Calculated properties

According to DFT-PBEsol, SrGe4Se2S3 in Immm, orthorhombic has a volume of 22 Å³ per atom.